hexagonal WMoTe2Se2 [P-6m2, no. 187], point defect V_W, in the growth that favours it most; r2SCAN+rVV10 with HSE06 band edges (remark: further charges may be stable); defect formation energy of the -1 charge state for E_F at the valence band edge: 4.98 eV; defect formation energy of the -2 charge state for E_F at the valence band edge: 5.33 eV; defect formation energy of the -3 charge state for E_F at the valence band edge: 6.76 eV
LiAlCl4 [P21/c], (010) surface, ending in 2 Cl (out of AlCl3) over AlCl (out of AlCl3) and Cl; r2SCAN; direction-averaged surface stress (tensile positive): 0.0 N/m
rhombohedral CdIn4As4Se [R3m, no. 160], point defect Sn_In, site 3a at 0 0 0.4; r2SCAN+rVV10 with HSE06 band edges (remark: Its formation energy is below zero at every Fermi level, so either the crystal takes up this defect in bulk, or a competing phase that would limit it isn't listed); (0/+) CTL above the VBM: 0.43 eV; (0/+) CTL below the CBM: 0.01 eV
orthorhombic SrMgSi2 [Pnma, no. 62], (100) facet, Sr termination above Si; r2SCAN; work function: 3.06 eV
tetragonal Ti5FeSb2 [I4/mcm, no. 140], (100) facet, Ti termination above Sb; r2SCAN; out-of-plane displacement of outer titanium atoms (positive away from the slab centre): -0.36 Å
pyrite FeS2 [Pa-3], (110) surface, ending in S over Fe2S2, from the bulk band edges; r2SCAN; E_vac − E_CBM: 4.76 eV
PbTeS (S content 51.4%) [Fm-3m, no. 225], disordered solid solution; HSE06; computed band gap: 1.01 eV
rhombohedral Al6Ge5 [R-3c, no. 167], (01-12) facet, Al termination above Ge, from the bulk band edges; r2SCAN; IP: 4.85 eV
beta-Ba2TiO4, point defect Al_Ti; r2SCAN with HSE06 band edges (remark: further charges may be stable); (-/0) CTL above the VBM: 1.29 eV; (-/0) CTL below the CBM: 4.44 eV
rhombohedral Zn2SeS [R3m, no. 160], point defect N_Se; r2SCAN with HSE06 band edges; (-/0) CTL above the VBM: 0.10 eV; (-/0) CTL below the CBM: 2.51 eV
beta-Ga2O3 [C2/m], Ge on Ga's site next to Ti on Ga's site; PBE0; (+/2+) CTL above the VBM: 3.56 eV
GeSnS (Ge content 10.7%) [Pnma, no. 62], disordered solid solution; HSE06; computed band gap: 1.24 eV
monoclinic CrSbS3 [P21/m, no. 11]; HSE06; computed monolayer band gap: 1.19 eV
BaSO4 [Pnma], F on O's site, site 4c at 0.19 0.25 0.55; DD-RSH-CAM; (-/+) CTL above the VBM: 5.41 eV; (-/+) CTL below the CBM: 5.26 eV
CaAu2Si2 [I4/mmm], (001) surface, ending in Si over 2 Au; r2SCAN; work function: 4.62 eV
Ni2GeSi [Pmc21], (110) surface, ending in GeSi over 2 Ni; r2SCAN; out-of-plane displacement of outer germanium atoms (positive away from the slab centre): 0.04 Å; out-of-plane displacement of outer silicon atoms (positive away from the slab centre): -0.26 Å
Ge0.973C0.027 [Fd-3m, no. 227], disordered solid solution; HSE06; computed band gap: 0.59 eV
orthorhombic Ca2Pd2Ag [Immm, no. 71], (011) facet, Ca termination above Pd; r2SCAN; E_surf: 0.97 J m-2
cubic YV2Al20 [Fd-3m, no. 227], (110) facet, a half layer of VAl termination above 2 Al; r2SCAN; out-of-plane displacement of outer vanadium atoms (positive away from the slab centre): -0.14 Å; out-of-plane displacement of outer aluminum atoms (positive away from the slab centre): -0.31 Å
tetragonal GaCrNbO6 [P42nm, no. 102], (100) facet, 3 O termination above GaCrNb; r2SCAN; work function: 6.79 eV
monoclinic ScGa7N8 [Cm, no. 8], point defect N_i, in the growth that favours it most; r2SCAN with HSE06 band edges; defect formation energy at mid-gap: 4.76 eV
fergusonite HoTaO4 [C2/c, no. 15], point defect V_Ta; r2SCAN with HSE06 band edges; number of unpaired spins in charge state +2: 1; number of unpaired spins in charge state +1: 0.00; number of unpaired spins in charge state 0: 1; number of unpaired spins in charge state -1: 2; number of unpaired spins in charge state -2: 1; number of unpaired spins in charge state -3: 0.00
cubic YGaF6 [Fm-3m, no. 225], (100) facet, F termination above YGaF4, from the bulk band edges; r2SCAN; IP: 11.51 eV
tetragonal ZnGeAs2 [P-4m2, no. 115], point defect V_Zn^×, Zn-rich; r2SCAN; formation energy: 2.21 eV